According to a mean-field microkinetic model on optB88-vdW//rev-vdW-DF2 (worse than guessing on published processes), thermal ALD of Al3Sc on Al/Sc-terminated Al3Sc(111) from ScCp2Cl, then Al(N(CH3)2)3, then H2 (doses: 10 Pa for 2 s then 100 Pa for 10 s then 100 Pa for 10 s, with 5 s purges) (remark: this model missed its lab check; the model has no sink for the precursor's carbon, so any that stays limits growth; saturation is unsure, as dense layers rebuild the surface; no growth of Al3Sc, with solid ScN favoured; that may be false, as this functional puts deposition too far uphill) has a net Al deposition per ALD cycle at 100 °C of 0.00 atoms/nm² and a net Sc deposition per ALD cycle at 100 °C of 0.00 atoms/nm². At the a mean-field microkinetic model on r2SCAN+rVV10//rev-vdW-DF2 (worse than guessing on published processes) level, thermal ALD of RuAl on Al-terminated RuAl(100) from Ru(tmm)(CO)3, then AlH3(N(CH3)3) (doses: 10 Pa for 2 s then 100 Pa for 10 s, with 5 s purges, tmm: trimethylenemethane) (remark: this model missed its lab check; growth from the precursor alone may be false; the model has no sink for the precursor's carbon, so any that stays limits growth; some by-products' volatility is assumed; the cycles deposit an excess of the co-reactant's metal, off the film's composition, with solid Al4C3 favoured; the co-reactant alone keeps depositing its own metal) shows a net Al deposition per ALD cycle at 400 °C of 1600 atoms/nm² and a net Ru deposition per ALD cycle at 400 °C of 0.94 atoms/nm². At the a mean-field microkinetic model on r2SCAN+rVV10//rev-vdW-DF2 (worse than guessing on published processes) level, thermal ALD of Al3Ti on Al-terminated Al3Ti(110) from Ti(N(CH3)2)3Cp, then Al(N(CH3)2)3, then H2 (doses: 10 Pa for 2 s then 100 Pa for 10 s then 100 Pa for 10 s, with 5 s purges) (remark: this model missed its lab check; the model has no sink for the precursor's carbon, so any that stays limits growth; saturation is unsure, as dense layers rebuild the surface; the cycles deposit an excess of the co-reactant's metal, with solid AlN favoured) shows a net Al deposition per ALD cycle at 300 °C of 2.1 atoms/nm², a net Ti deposition per ALD cycle at 300 °C of 0.00 atoms/nm², a net Al deposition per ALD cycle at 400 °C of 2.4 atoms/nm² and a net Ti deposition per ALD cycle at 400 °C of 0.00 atoms/nm². According to a mean-field microkinetic model on optB88-vdW//rev-vdW-DF2 (worse than guessing on published processes), thermal ALD of TiAl on Al-terminated γ-TiAl(110) from Ti(CH3CH(CH3)O)4, then AlH(CH3)2 (doses: 10 Pa for 2 s then 100 Pa for 10 s, with 5 s purges) (remark: this model missed its lab check; the model has no sink for the precursor's carbon, so any that stays limits growth; saturation is unsure, as dense layers rebuild the surface; the cycles deposit an excess of the co-reactant's metal, with solid Al2O3 favoured; the co-reactant alone keeps depositing its own metal) has a net Al deposition per ALD cycle at 300 °C of 1.2 atoms/nm², a net Ti deposition per ALD cycle at 300 °C of 0.00 atoms/nm², a net Al deposition per ALD cycle at 400 °C of 65 atoms/nm² and a net Ti deposition per ALD cycle at 400 °C of 0.00 atoms/nm². According to a mean-field microkinetic model on r2SCAN+rVV10//rev-vdW-DF2 (worse than guessing on published processes), thermal ALD of CuAl2 on Al-terminated θ-CuAl2(001) from [Cu(Me-amd)]2, then AlI3, then H2 (doses: 10 Pa for 2 s then 100 Pa for 10 s then 100 Pa for 10 s, with 5 s purges, Me-amd: N,N'-dimethylacetamidinate) (remark: this model missed its lab check; growth from the precursor alone may be false; the precursor already loosens a ligand as it lands; the model has no sink for the precursor's carbon, so any that stays limits growth; saturation is unsure, as dense layers rebuild the surface; no growth of CuAl2, with solid AlN favoured; that may be false, as this functional puts deposition too far uphill; not yet steady) has a net Al deposition per ALD cycle at 400 °C of 0.016 atoms/nm² and a net Cu deposition per ALD cycle at 400 °C of 0.010 atoms/nm². According to a mean-field microkinetic model on RPBE//rev-vdW-DF2 (worse than guessing on published processes), thermal atomic layer deposition of NiAl on Al/Ni-terminated NiAl(110) using Ni(Me-amd)2 followed by AlCl3 and then H2 (doses: 10 Pa for 2 s then 100 Pa for 10 s then 100 Pa for 10 s, with 5 s purges, Me-amd: N,N'-dimethylacetamidinate) (remark: this model missed its lab check; growth from the precursor alone may be false; the precursor already loosens a ligand as it lands; the model has no sink for the precursor's carbon, so any that stays limits growth; unlimited, CVD-like growth from an endless supply of gas, off the film's composition) has a net Al deposition per ALD cycle at 400 °C of 0.017 atoms/nm² and a net Ni deposition per ALD cycle at 400 °C of 2.0 atoms/nm². At the a mean-field microkinetic model on r2SCAN+rVV10//rev-vdW-DF2 (worse than guessing on published processes) level, IrAl thermal ALD with alternating IrH(PF<sub>3</sub>)<sub>4</sub> and Al(C<sub>2</sub>H<sub>5</sub>)<sub>3</sub> pulses, IrH(PF<sub>3</sub>)<sub>4</sub> first, on IrAl(110) with mixed Al–Ir termination (doses: 10 Pa for 2 s then 100 Pa for 10 s, with 5 s purges) (remark: this model missed its lab check; growth from the precursor alone may be false; no growth of IrAl, with solid C favoured; that may be false, as this functional puts deposition too far uphill) shows a net Al deposition per ALD cycle at 100 °C of 0.00 atoms/nm², a net Ir deposition per ALD cycle at 100 °C of 0.00 atoms/nm², a net Al deposition per ALD cycle at 200 °C of 0.00 atoms/nm² and a net Ir deposition per ALD cycle at 200 °C of 0.00 atoms/nm². At the a mean-field microkinetic model on rev-vdW-DF2 (worse than guessing on published processes) level, RhH(PF<sub>3</sub>)<sub>4</sub>/Al(CH<sub>3</sub>)<sub>3</sub>/H<sub>2</sub> thermal ALD of RhAl (dosed in that order) on Al/Rh-terminated RhAl(110) (doses: 10 Pa for 2 s then 100 Pa for 10 s then 100 Pa for 10 s, with 5 s purges) (remark: this model missed its lab check; growth from the precursor alone may be false; the cycles deposit an excess of the co-reactant's metal, with solid C favoured) shows a net Al deposition per ALD cycle at 400 °C of 1.8 atoms/nm² and a net Rh deposition per ALD cycle at 400 °C of 0.034 atoms/nm². According to a mean-field microkinetic model on RPBE//rev-vdW-DF2 (worse than guessing on published processes), thermal ALD of Al3Ta on Al-terminated Al3Ta(110) from TaCp(CO)4, then Al(CH3)3, then H2 (doses: 10 Pa for 2 s then 100 Pa for 10 s then 100 Pa for 10 s, with 5 s purges) (remark: this model missed its lab check; the model has no sink for the precursor's carbon, so any that stays limits growth; the cycles deposit an excess of the co-reactant's metal; the co-reactant alone keeps depositing its own metal) has a net Al deposition per ALD cycle at 400 °C of 9.9 atoms/nm² and a net Ta deposition per ALD cycle at 400 °C of 0.00 atoms/nm². At the a mean-field microkinetic model on optB88-vdW//rev-vdW-DF2 (worse than guessing on published processes) level, thermal ALD of CoAl on Al/Co-terminated CoAl(110) from Co(iPr-amd)2, then Al(C2H5)3 (doses: 10 Pa for 2 s then 100 Pa for 10 s, with 5 s purges, iPr-amd: N,N'-diisopropylacetamidinate) (remark: this model missed its lab check; the precursor already loosens a ligand as it lands; the model has no sink for the precursor's carbon, so any that stays limits growth; the cycles deposit an excess of the co-reactant's metal, with solid C favoured; the co-reactant alone keeps depositing its own metal) shows a net Al deposition per ALD cycle at 400 °C of 6.6 atoms/nm² and a net Co deposition per ALD cycle at 400 °C of 0.00 atoms/nm².